In experiments on ZnAl2O4 (Fd-3m), the formation enthalpy is -2071 kJ/mol, or -3.0668 eV/atom (298 K). Within DFT-PBE, gahnite (zinc aluminate) is found to have a formation energy of -2.60 eV per atom.